formula & space group & method & result \\
\hline
Be1 C5 La1 & Amm2 & r²SCAN & volume 11.6 Å^3/atom \\
Pb2PoSe & R-3m & r²SCAN & optical dielectric constant 24.58 \\
As3 Cs2 Ni3 & P-6m2 & r2SCAN+rVV10 & transport spin polarization (negative if minority spins dominate) 0.0 %; rms Fermi velocity 3.02 10⁵ m/s; lowest Drude plasma frequency in any crystal direction 0.70 eV; ρ × λ 25.2 10⁻¹⁶ Ω m²; ρλ figure of merit along the optimum axis 9.3 10⁻¹⁶ Ω m²; resistivity scaling figure of merit ρ0 × λ (worst axis) 167.1 10⁻¹⁶ Ω m² \\
RbTlIn3Br5 & P1 & r2SCAN+rVV10 & volume 31.8 Å^3/atom \\